First-principles data

r2SCAN+rVV10 run on Ag3AuTe2 in I4132 finished: calculated Kane energy of the transition across the least direct gap = 0.00 eV
r2SCAN+D4 run on WOCl3 in Imm2 finished: calculated Kane energy of the transition across the least direct gap = 0.01 eV
r²SCAN run on r-BN in R3m, gap: HSE06, wavelength: 589, thickness: 500 finished: calculated Kane energy of the transition across the least direct gap = 5.72 eV
r2SCAN+rVV10 run on alpha-GeTe in R3m finished: calculated Kane energy of the transition across the least direct gap = 4.39 eV, calculated height of the onset of absorption above the band gap = 0.24 eV
r2SCAN+rVV10 run on InMgCl3 in #62, gap: G0W0, wavelength: 230, thickness: 500 finished: calculated Kane energy of the transition across the least direct gap = 1.44 eV
r2SCAN+rVV10 run on In2Te5(I) in Cc finished: calculated Kane energy of the transition across the least direct gap = 0.36 eV
r2SCAN+rVV10 run on Ba4RbSb3O in #140 finished: calculated Kane energy of the transition across the least direct gap = 0.04 eV, calculated height of the onset of absorption above the band gap = 0.49 eV
r²SCAN run on Sn5Hg6Cs5F29 in #10 finished: calculated Kane energy of the transition across the least direct gap = 2.61 eV
r2SCAN+rVV10 run on LiGaCl4 (lithium tetrachlorogallate) in #82, gap: HSE06, wavelength: 589, thickness: 500 finished: calculated Kane energy of the transition across the least direct gap = 5.82 eV
r2SCAN+rVV10 run on Na4TiSe4 in Pnma finished: calculated Kane energy of the transition across the least direct gap = 0.11 eV
r2SCAN+rVV10 run on AgBa2PI2 in #194 finished: calculated Kane energy of the transition across the least direct gap = 6.83 eV
r²SCAN run on SnInF3 in #99, gap: HSE06, wavelength: 589, thickness: 500 finished: calculated Kane energy of the transition across the least direct gap = 1.90 eV
r²SCAN run on B4P4N4Se3 in C2/m finished: calculated Kane energy of the transition across the least direct gap = 0.01 eV
r²SCAN run on Na5As2H in #38 finished: calculated Kane energy of the transition across the least direct gap = 2.01 eV, calculated height of the onset of absorption above the band gap = 0.11 eV
r2SCAN+rVV10 run on BaAg2S2 in R-3m finished: calculated Kane energy of the transition across the least direct gap = 3.98 eV, calculated height of the onset of absorption above the band gap = 0.19 eV
r2SCAN+rVV10 run on BaNa2Rb2P2 in #11 finished: calculated Kane energy of the transition across the least direct gap = 2.99 eV